Crystal & Symmetry & System & Theory & Remark & Result \\
\hline
B2 AlRu & #221 & -1.5% axial strain in the [001] direction & PET-OMAD-S (machine-learned potential) & - & strain energy 1.797 meV per atom; uniaxial tensile stress (negative in compression) -2.974 GPa \\
Bi2SSeTe & - & sheet, +0.75% biaxial strain in its plane & r2SCAN meta-GGA & - & strain energy 0.909 meV per atom; avg. in-plane σ$_{2D}$ (tension > 0) 0.627 N/m \\
trirutile Ta$_2$ZnO$_6$ & - & -0.8% axial strain in the [110] direction & DFT (PBE) & - & strain energy 0.802 meV per atom; uniaxial tensile stress (negative in compression) -2.451 GPa \\
rhombohedral NbTaLi$_2$O$_6$ & #146 & sheared by +1.2% between the [0001] and [1$\bar{1}$00] axes & SevenNet-0 (machine-learned potential) & - & strain energy 0.089 meV per atom; shear stress component 0.206 GPa \\
cubic SnNiRhMn & #216 & (111) in-plane biaxial strain of +3%, no out-of-plane cell relaxation & PET-OMat-S (machine-learned potential) & - & strain energy 27.18 meV per atom; mean in-plane stress (negative in compression) 9.047 GPa \\
trigonal Mo$_2$S$_2$SeTe & #156 & biaxial ε$_∥$ = +1.2%, (0001) plane & PET-OMat-S+D3(BJ) (machine-learned potential) & - & strain energy 3.705 meV per atom; mean in-plane stress (negative in compression) 2.538 GPa \\
Cu4CdZnSn2S8 & P-42m & -1% biaxial strain in the (001) plane & DFT (PBEsol) & - & strain energy 1.118 meV per atom; mean in-plane stress (negative in compression) -0.837 GPa \\
Sr3Zr2TiO9 & Cmmm & +2.25% shear strain between [010] and [100] & rigid-ion Morse (force field) & - & strain energy 2.247 meV per atom; shear stress component 2.352 GPa \\
β-BiAgSe$_2$ & - & +3% axial strain in the [0001] direction & MACE-MPA-0 (machine-learned potential) & - & strain energy 2.983 meV per atom; uniaxial tensile stress (negative in compression) 1.287 GPa \\
hexagonal AlBNP & #187 & sheared by +4.5% between the [1$\bar{1}$00] and [11$\bar{2}$0] axes & DFT-LDA & - & strain energy 11.94 meV per atom; shear stress component 6.128 GPa \\
delafossite CoPdO$_2$ & #166 & biaxial ε$_∥$ = -1%, (0001) plane & DFT-LDA & - & strain energy 2.827 meV per atom; mean in-plane stress (negative in compression) -4.380 GPa \\
K2CoNiF6 & P4/mmm & -0.5% biaxial strain in the (001) plane & MACE-MPA-0 (machine-learned potential) & - & strain energy 0.260 meV per atom; mean in-plane stress (negative in compression) -0.620 GPa \\
anti-CdCl2-type Cs$_2$O & #166 & (0001) in-plane biaxial strain of +2.4%, no out-of-plane cell relaxation & r2SCAN meta-GGA & - & strain energy 3.620 meV per atom; mean in-plane stress (negative in compression) 0.667 GPa \\
Co2Cu3 & R-3m & +0.5% biaxial strain in the (0001) plane & MEAM (force field) & - & strain energy 0.516 meV per atom; mean in-plane stress (negative in compression) 1.412 GPa \\
tetragonal Nb$_2$CaO$_6$ & #136 & biaxial ε$_∥$ = -1.2%, (001) plane & PET-OMAD-S (machine-learned potential) & - & strain energy 3.392 meV per atom; mean in-plane stress (negative in compression) -3.690 GPa \\
MgSO & R3m & +0.8% biaxial strain in the (0001) plane & r²SCAN+rVV10 & - & strain energy 0.604 meV per atom; mean in-plane stress (negative in compression) 1.112 GPa \\
monoclinic Mo$_2$S$_3$ & #11 & biaxial ε$_∥$ = -1.2%, (100) plane & PET-OMat-S (machine-learned potential) & - & strain energy 2.690 meV per atom; mean in-plane stress (negative in compression) -2.232 GPa \\
tetragonal TiSnBa$_2$O$_6$ & #123 & biaxial ε$_∥$ = +0.5%, (110) plane & rigid-ion Morse (force field) & - & strain energy 0.678 meV per atom; mean in-plane stress (negative in compression) 1.606 GPa \\
GaAlN2 & P3m1 & +2% biaxial strain in the (11-20) plane, other dimensions held & DFT (PBEsol) & - & strain energy 12.17 meV per atom; mean in-plane stress (negative in compression) 8.734 GPa \\
Cu7Al & R-3m & -2.4% biaxial strain in the (11-20) plane, other dimensions held & PET-MAD-S 1.6 (machine-learned potential) & - & strain energy 14.11 meV per atom; mean in-plane stress (negative in compression) -8.382 GPa \\
monoclinic AlGaP$_2$ & #8 & -0.75% axial strain in the [010] direction & DFT (PBE) & - & strain energy 0.512 meV per atom; uniaxial tensile stress (negative in compression) -0.977 GPa \\
rhombohedral Hf$_3$SSe$_5$ & #146 & biaxial ε$_∥$ = -1%, (0001) plane & rev-vdW-DF2 & - & strain energy 2.320 meV per atom; mean in-plane stress (negative in compression) -1.472 GPa \\
cubic AlNb$_6$Sb & #200 & +1.5% axial strain in the [111] direction & PET-MAD-S 1.6 (machine-learned potential) & - & strain energy 1.816 meV per atom; uniaxial tensile stress (negative in compression) 2.215 GPa \\
tetragonal InLiCs$_2$Cl$_6$ & #123 & +1.2% axial strain in the [110] direction & PET-MAD-S 1.6+D3(BJ) (machine-learned potential) & - & strain energy 0.527 meV per atom; uniaxial tensile stress (negative in compression) 0.499 GPa \\
4H-ZnS & #186 & (0001) in-plane biaxial strain of +3.6%, no out-of-plane cell relaxation & DFT (PBE) & - & strain energy 24.20 meV per atom; mean in-plane stress (negative in compression) 5.133 GPa \\
monoclinic InP$_3$O$_9$ & #9 & biaxial ε$_∥$ = +0.8%, (001) plane & DFT (PBE) & - & strain energy 0.401 meV per atom; mean in-plane stress (negative in compression) 0.903 GPa \\
cuprite Cu$_2$O & - & biaxial ε$_∥$ = +0.75%, (001) plane & DFT (PBEsol) & - & strain energy 0.174 meV per atom; mean in-plane stress (negative in compression) 0.317 GPa \\
monoclinic Li$_6$SiMoO$_8$ & #6 & (001) in-plane biaxial strain of +3%, no out-of-plane cell relaxation & DFT (PBE) & - & strain energy 7.302 meV per atom; mean in-plane stress (negative in compression) 3.801 GPa \\
rhombohedral Co$_4$GeSi$_3$ & #146 & +1% axial strain in the [1$\bar{1}$00] direction & MACE-MPA-0 (machine-learned potential) & - & strain energy 1.033 meV per atom; uniaxial tensile stress (negative in compression) 2.957 GPa \\
rhombohedral YbNaS$_2$ & #166 & ε = +2% along [0001], all other strain components zero & r2SCAN meta-GGA & 4f levels left out & strain energy 1.993 meV per atom; uniaxial tensile stress (negative in compression) 1.491 GPa \\
monoclinic TiGe$_2$O$_6$ & #5 & (010) in-plane biaxial strain of -3%, no out-of-plane cell relaxation & DFT (PBE) & - & strain energy 6.977 meV per atom; mean in-plane stress (negative in compression) -2.058 GPa \\
CdI2-type SnSe$_2$ & - & biaxial ε$_∥$ = +2.4%, (0001) plane & PET-OMAD-S+D3(BJ) (machine-learned potential) & doubtful: it relaxed to a cell whose proportions differ from the given one's by over 8% & strain energy 6.532 meV per atom; mean in-plane stress (negative in compression) 1.766 GPa \\